Calculated properties

crystal & space group & system & functional & remark & calculated band gap [eV] \\
\hline
PdSbF6(001) slab & Fm-3m, cubic & 4.2 Å thin film & r2SCAN+SOC & - & 0.00 \\
BaSrPt & F-43m, cubic & - & HLE17 & - & 0.00 \\
ScAuAg & - & (110) film, about 7 Å thick, with Cu for the outermost Ag & GAM & - & 0.00 \\
Hf4Fe & I4/m, tetragonal & - & HSE06 & - & 0.00 \\
Hf3Mn2Pd(110) slab & P4/mmm, tetragonal & 9.0 Å thin film & HSEsol & - & 0.00 \\
La2PTe & R3m & (11-20) surface, 4.2 Å film & PBEsol & - & 0.00 \\
η-Mn3N2(101) slab & I4/mmm, tetragonal & 10.9 Å thin film & HSE06 & not the ground state & 0.00 \\
ZrNiSi2(001) slab & Cmcm, orthorhombic & 3.8 Å thin film & HSE06 & - & 0.00 \\
La2InGe(010) slab & Amm2, orthorhombic & 6.9 Å thin film & HSEsol & - & 0.00 \\
Mg2CdZnTe4 & R3m & (11-20) surface, 9.0 Å film & HSE06 & - & 2.82 \\
MgNb2Ir2(100) slab & P4/mbm, tetragonal & 7.6 Å thin film & r2SCAN+SOC & - & 0.00 \\
Pb3S2Se & C2/c, monoclinic & - & sX-LDA & - & 0.53 \\
Na2PdSe2(100) slab & Cmc21, orthorhombic & 3.7 Å thin film & SCAN+rVV10 & - & 1.41 \\
Pd4Cu3In2(010) slab & C2/m, monoclinic & 8.1 Å thin film & HSE06 & - & 0.00 \\
ZrPtSe4 & C2/m & sheet, 2 layers & HSE06+D3 & - & 1.22 \\
Ir2Co5 & R-3m, rhombohedral & - & PBEsol+DMFT & - & 0.00 \\